First-principles data

TlH₅P₂O₈ (space group C2/c) by r2SCAN shifted to the HSE06 gap → photon energy hν at the 1 per micron onset of direct absorption 6.68 eV, calculated absorption onset energy minus bandgap 0.03 eV, photon energy hν at the 10 per micron onset of direct absorption 6.91 eV, absorption coefficient at 589 nm from direct transitions 0.00 per μm, ideal solar conversion efficiency of a 0.5 micron thick PV cell without phonon-assisted absorption 0.0 %
YCuSbO (space group P4/nmm) by r2SCAN → B0 82 GPa